First-principles data

Calculations on tetragonal (P42/nmc) ZrO2 with Mg on 3.12% of the cation sites, compensating vacancies on 1.56% of the O sites and uncompensated vacancies on 3.12% of the O sites (stress-free, one quasi-random Zr31MgO61 cell) with PBEsol (remark: the same calculation in r2SCAN+rVV10 missed its lab check) yield an energy relative to the polar orthorhombic Pca2_1 phase of 9.9 meV per formula unit.